| compound | case | method | Wiberg bond order from In to the ligand's alcohol O | min. Wiberg BO for In–O(carboxyl) | highest In–O(carboxyl) Wiberg bond order | In–OH₂ bond order (Wiberg) |
|---|---|---|---|---|---|---|
| aqueous [In(C6H5O7)(H2O)3] | octahedral, singlet, ligand bound by 1 alcohol O and 2 carboxyl O, protonated at carboxyl O; ligand, in any protonation state: citrate | ωB97M-V/SMD//B3LYP-D4 with no outer waters | 0.42 | 0.35 | 0.38 | 0.30 |